{"formula": "Ti3NbC2", "sg": "R-3m, rhombohedral", "case": "dilute Se impurity", "xc": "r2SCAN meta-GGA", "heat of solution of selenium on the carbon sublattice [eV]": -0.80, "heat of solution of selenium on the carbon sublattice at the solubility limit [eV]": 2.03, "relaxation volume of Se on the C site [Å^3]": 10.4}
{"formula": "Ti5Si2C3", "sg": "R-3m", "case": "dilute Se solute", "xc": "DFT (PBEsol)", "heat of solution of selenium on the carbon sublattice [eV]": 1.47, "heat of solution of selenium on the carbon sublattice at the solubility limit [eV]": 3.12, "relaxation volume of Se on the C site [Å^3]": 12.4}